Computed values

With GAM, we obtain for K4InI3Br2 in No. 12 (remark: doubtful: it includes the strain energy of another functional's geometry) an energy of mixing from K4InBr5 and K4InI5 in the I4/m structure of 8.097 meV/atom.